Computed values

DFT (r2SCAN) run on tetragonal perovskite cesium strontium chloride(1 0 0), slab thickness = 15.5 Å finished: computed electronic band gap = 5.39 eV
DSH run on monoclinic NaH₂S₂O₄ (space group C2, #5), P_S (3-fold site), 1 of 8 replaced (remark: doubtful) finished: computed largest gap near EF = 3.893 eV
DFT (r2SCAN) run on hexagonal Hf₆PdIn₂ (space group P6̄2m, #189), neutral V_Hf (13-fold site), 27-site supercell finished: DOS near EF (about ±0.4 eV) = 0.781 states/eV per atom
r2SCAN+SOC run on Ca2Pd3AuAl4 (space group P-4m2), Zr substituting for Ca, 1 in 8 finished: DOS near EF (about ±0.4 eV) = 0.497 states/eV per atom